With HSE06, we obtain for a vacant Si site near the interface of SiO2 on 4H-SiC(1-100) (in 4H-SiC, 1.9 Å from interface 1, site coordinated by 4 C) (remark: one site in one model; the defect moves or rebonds away from this site; its rebonding leaves an atom further out short of a bond; a broken-symmetry spin state; this method missed its lab check) a defect level (+1/0) above E_V of 4H-SiC of 1.82 eV, an E_C − E(+1/0) for 4H-SiC of 1.31 eV, a Fermi level above the amorphous SiO2 VBM at which charge states +1 and 0 have equal formation energy of 3.97 eV and an E_C − E_t (+1/0, a-SiO2) of 3.50 eV.
Calculations on an Au_Si-In_Si pair in c-silicon (charge 0, spin 1, about C3v symmetry, nucleus: In with 3 Si at 2.54 Å and 1 Au at 2.75 Å, part of the defect, 2.75 Å from the atom with the most spin) with r2SCAN on HSE06 geometries (remark: the ground state is unsure) yield a Voronoi spin population of the atom of 0.020 electrons.
With transition-state theory on r2SCAN+rVV10, we obtain for the etch step (*N)Si(OH)3 + H2O(g) → *NH + Si(OH)4(g) (H2O breaking the last Si-N back bond; once the site has reacted with 2 H2O) on amorphous Si3N4 functionalized with NH2 (4.3/nm²) and NH (4.3/nm²) (at the Si atom initially coordinated to three O at 1.63, 1.64 and 1.64 Å and one N at 1.71 Å, breaking the 1.71 Å bond, 1.16 nm² supercell) (remark: this method missed its lab check on barriers; its edge-sharing tetrahedra may be unusually reactive; one patch of a glass that a learned potential made; one site of one small amorphous model; the surface is metastable, as it has a lower form) a log10 of the reaction rate per free site in s⁻¹ from the gas phase at 1 Torr and 25 °C of -13.1, a log10 of the reaction rate per free site in s⁻¹ from the gas phase at 1 Torr and 250 °C of -6.7, a log10 of the reaction rate per free site in s⁻¹ from the gas phase at 1 Torr and 600 °C of -3.0, a log10 k (k in s⁻¹, reaction from the adsorbed state, 25 °C) of -12.9, a log10 k (k in s⁻¹, reaction from the adsorbed state, 250 °C) of -2.0 and a log10 k (k in s⁻¹, reaction from the adsorbed state, 600 °C) of 3.9.
With harmonic transition-state theory on rev-vdW-DF2, we obtain for the surface reaction CH3NCH* → CH2NCH* + H* over η2-CuAl(001) (Al/Cu termination, b < c < a setting) (remark: this method missed its lab check on barriers; the barrier may be too low, as DFT didn't follow the whole path) a 200 °C forward rate constant, log10(k/s⁻¹) of 1.9, a 300 °C forward rate constant, log10(k/s⁻¹) of 3.7, a 400 °C forward rate constant, log10(k/s⁻¹) of 5.0 and a 300 °C reverse rate constant per site at unit coverages, log10(k/s⁻¹) of 6.8.
Calculations on a Ba_Hf-S_O pair in monoclinic hafnium oxide in No. 14 (charge +2, at a 3-fold site of O, C1 symmetry, atom: the defect's S, with 2 O, 3 Hf and 1 Ba as neighbours) with r²SCAN yield an Einstein frequency along the stiffest axis (all other atoms fixed) of 544 cm-1, an Einstein-oscillator wavenumber ν̃_E for one atom vibrating along its second-stiffest axis in an otherwise rigid lattice of 478 cm-1 and a lowest vibrational wavenumber from the single-atom partial Hessian (all other atoms frozen) of 405 cm-1.
Calculations on hafnium diffusing by the vacancy mechanism in tungsten (W) in No. 223 (substitutional on the W site, paired with V_W) with r²SCAN (remark: not checked against measurements) yield an E_m along [100] of 3.75 eV, an upper bound on the migration barrier for three-dimensional diffusion of 4.01 eV, an energy of the highest solute–vacancy exchange transition state above the lowest-energy solute–vacancy pair of 0.45 eV and a solute–vacancy binding energy (positive = attractive) of 0.57 eV.
With r2SCAN+rVV10//rev-vdW-DF2, we obtain for hydrogen-assisted abstraction RuCl4* + H* → RuCl3* + HCl* on Ru(0001) precovered with 11.8 H per nm² (cell cross-section 1.02 nm^2) (remark: the same calculation in rev-vdW-DF2 missed its lab check on clean surfaces' barriers; the barrier may be too high, as the path starts above the reactants' lowest state; the barrier may be too low, as DFT didn't follow the whole path; DFT didn't follow the whole path) an activation energy E_a (reference: reactants adsorbed separately) of 2.55 eV.
Calculations on a Ge atom (bonded to 4 Mo of the surface) of reacted GeCl4 (split into Ge (on Mo) and 4 × Cl (on Mo)) on bare Mo(110) slab (adsorbed at an areal density of 0.89/nm²) with r2SCAN on r2SCAN+rVV10 geometries (remark: other products may be lower) yield a ground-state partial charge on Ge from Bader analysis of -0.29 e, a q_Bader(Ge) with the core hole (hole charge included) of -0.55 e and a Bader electron gain ΔN of the adsorbate in response to core ionization (overestimates the transferred charge) of 1.25.